Compound & Symmetry & Case & Functional & Ionization potential (IP) [eV] \\
\hline
CH₃CoNa₃O₇P₂ & P2₁/m, no. 11 & (110) surface plane, HO (out of NaHO₂) termination above Co, from the bulk band edges & hybrid DFT (HSE06) & 4.95 \\
Gd₂GeO₅ & P2₁/c, no. 14 & (101̄) surface plane, O termination above O and O, from the bulk band edges & DFT (r2SCAN) & 6.67 \\
C₁₂H₁₄O₁₆Zn₃ & P1̄, no. 2 & (100) surface plane, ZnO termination above H, from the bulk band edges & r2SCAN+rVV10 & 7.03 \\
chalcopyrite ZnSiAs2 & I-42d & (001) surface, ending in half a plane of As over ZnSi, from the bulk band edges & hybrid DFT (HSE06) & 5.61 \\
K₂HgCl₄·H₂O & Pbam, no. 55 & (101) surface plane, K termination above KH, from the bulk band edges & hybrid DFT (HSE06) & 6.94 \\
ordered BeSnAs₁.₅P₀.₅ & C2, no. 5 & (001) surface plane, Sn termination above As, from the bulk band edges & hybrid DFT (HSE06) & 5.23 \\
VO3 & C2/m & (001) surface, ending in O over O, from the bulk band edges & hybrid DFT (HSE06) & 8.62 \\
CdAg₂SiTeS₃ & Cm, no. 8 & (110) surface plane, half a layer of Te termination above Cd, from the bulk band edges & hybrid DFT (HSE06) & 5.60 \\